Calculated properties

compound & case & method & ionization energy [eV] \\
\hline
MoS$_2$ & 2D form, both in-plane lattice constants changed by +1.6% & AM05 & 5.82 \\